DFT results

## UPt (Cmcm), (001) surface, 4.0 Å film
DFT-PBEsol results
density of electronic states g(E) within roughly 0.2 eV on either side of the Fermi level: 3.033 states/eV per atom
spin polarization around the Fermi energy: 59.63 %

## Ni7Ag2 (P-31m), neutral Ni vacancy (next to 6 Ag and 6 Ni), 27-atom cell
hybrid DFT (HSE06) results
remark: doubtful
total magnetic moment per cell: 17.52 μB

## half-Heusler NbCoGe
DFT-PBEsol results
bulk modulus B0: 198 GPa

## orthorhombic Cr2B, (010) face, slab thickness = 7.3 Å
DFT-PBEsol results
vacuum work function: 4.06 eV
experiment: Cr2B (Fddd): work function = 2.46 eV (extrapolated to 0 K from linear high-temperature dependence)

## Sr2AgSbO6 (I4/m)
DD-r2SCANH results
calculated VBM–CBM gap: 2.04 eV

## monoclinic NbFeSe2 (P21/c, #14)
HSE06+D3(BJ) results
remark: doubtful: it includes the strain energy of another functional's geometry
formation energy: -0.61 eV atom⁻¹

## Zr6Ga2Al (P-62m), (10-10) surface, 19.5 Å film
DFT (r2SCAN) results
vacuum work function: 3.65 eV

## wadsleyite (Mg2SiO4)
hybrid DFT (HSE06) results
calculated largest energy gap near the Fermi level: 6.653 eV
calculated gap between the highest occupied and lowest unoccupied levels: 6.653 eV
experiment: Mg2SiO4 (forsterite, Pnma): band gap = 7.8 eV

## Zr2TaGe2 (P4/mbm), (100) surface, 10.4 Å film
r2SCAN+SOC results
vacuum work function: 3.79 eV

## orthorhombic Mg2LaPt (Cmcm, #63), (010) face, slab thickness = 5.2 Å
DFT (r2SCAN) results
average nearest-neighbour interatomic distance: 2.765 angstrom
height difference between the highest and lowest nuclei in the film: 4.285 angstrom
shortest nearest-neighbor distance: 2.736 angstrom

## hexagonal ordered Sn0.5Ge0.25Si0.25 (P63mc, #186), neutral V_Ge, supercell size: 32 atoms, reference: pure elements
DFT (r2SCAN) results
energy of formation: 0.42 eV

## hexagonal RbVBr3 (P63/mmc, #194), (10-10) face, slab thickness = 12.7 Å
PBEsol+DMFT results
calculated VBM–CBM gap: 2.75 eV

## La6GaSb2, slab model of the (10-10) surface, approximately 15 Å thick, indexed in the unit cell of the ordered structure
HISS results
vacuum work function: 2.99 eV

## Co3Pt4Cu (P4/mmm), (110) surface, 5.7 Å film
optB88-vdW results
vacuum work function: 5.22 eV

## BaAu3Si (I4mm), neutral C interstitial, 25-atom cell
DFT (r2SCAN) results
density of electronic states g(E) within roughly 0.4 eV on either side of the Fermi level: 0.382 states/eV per atom

## tetragonal Fe3Co (P4/nmm, #129), neutral V_Fe (site 1 of 3), in the cobalt-rich limit, using a cell of 32 atoms
DFT-PBEsol results
energy of formation: 2.25 eV

## hexagonal Co3Pd (P63/mmc, #194), (0001) face, slab thickness = 8.2 Å
HISS results
remark: doubtful: the result may owe much to the strain of another method's geometry
magnetization M: 1.64 μB/atom

## BaCaAs2 (P-62m)
DFT (r2SCAN) results
calculated VBM–CBM gap: 0.26 eV

## tetragonal ZrNi2Al5 (I4/mmm, #139), (100) face, slab thickness = 4.0 Å
DFT-PBEsol results
density of electronic states g(E) within roughly 0.2 eV on either side of the Fermi level: 0.850 states/eV per atom

## Heusler Rh2NiSn, Pt_Ni, sublattice concentration 1/8
DFT (r2SCAN) results
cell length a: 6.170 angstrom
doped-site bond distance d_avg, averaged over the 8 nearest neighbours: 2.744 angstrom
relative change in mean atomic volume: 1.466 %

## tetragonal Ta4CoP (P4/mcc, #124), (101) face, slab thickness = 3.8 Å
r2SCAN+rVV10 results
vacuum work function: 4.18 eV

## orthorhombic Mn2CoB2 (Cmmm, #65), Ni_Co, sublattice concentration 1/6
hybrid DFT (HSE06) results
density of electronic states g(E) within roughly 0.4 eV on either side of the Fermi level: 0.202 states/eV per atom
spin polarization around the Fermi energy: 30.27 %
total magnetic moment per cell: 49 μB
maximum spin magnetic moment on a single atom: 3.542 μB

## PdNiAuIn2 (P3m1), neutral Ni-on-Pd antisite (next to 4 Au, 4 In and 3 Pd), 30-atom cell, from the pure elements
DFT-PBEsol results
energy of formation: 0.48 eV

## monoclinic Ti2HgBr4 (C2/m, #12), (010) face, slab thickness = 6.9 Å
DFT-PBEsol results
average nearest-neighbour interatomic distance: 2.636 angstrom
height difference between the highest and lowest nuclei in the film: 6.122 angstrom
shortest nearest-neighbor distance: 2.447 angstrom

## tetragonal ZrAg5 (P4/mmm, #123), (110) face, slab thickness = 8.3 Å
hybrid DFT (HSE06) results
density of electronic states g(E) within roughly 0.2 eV on either side of the Fermi level: 0.486 states/eV per atom

## trigonal VMoC (P3m1, #156)
SevenNet-l3i5 (machine-learned potential) results
G_VRH: 72.37 GPa
Hill Young's modulus EH: 194.0 GPa
C11: 301.1 GPa
C12: 122.4 GPa
C13: 169.4 GPa
C33: 307.1 GPa

## trigonal CaPdSeO6 (P312, #149), (11-20) face, slab thickness = 7.5 Å
DFT (r2SCAN) results
CBM depth below vacuum: 6.03 eV

## Au3Sn2Bi2 (C2/m), (110) surface, 4.0 Å film
BEEF-vdW results
remark: doubtful
density of electronic states g(E) within roughly 0.2 eV on either side of the Fermi level: 0.470 states/eV per atom

## monoclinic RuBiSb (P21/c, #14), (010) face, slab thickness = 10.2 Å
r2SCAN+rVV10 results
vacuum work function: 4.61 eV

## monoclinic Ag2AlTe3 (Cc, #9), neutral V_Al, 36 atoms per supercell
DFT-PBEsol results
mean outward displacement of first-shell atoms from the defect site: -0.386 angstrom
largest displacement of a host atom: 1.192 angstrom

## triclinic Sc3Se (P1, #1)
SOGGA results
density of electronic states g(E) within roughly 0.4 eV on either side of the Fermi level: 1.200 states/eV per atom

## CrAs2 (Cmc21), (010) surface, 5.7 Å film
BLYP+U results
maximum spin magnetic moment on a single atom: 3.687 μB